Q: What does r2SCAN give for monoclinic Mo4 N3 in No. 12?
A: The average distance from the Mo site to its first coordination shell is 2.183 angstrom.

Task: estimate the r²SCAN+rVV10 result for SnMo2S4Te2 in Cm.
Answer: average distance from the Mo site to its first coordination shell 2.575 angstrom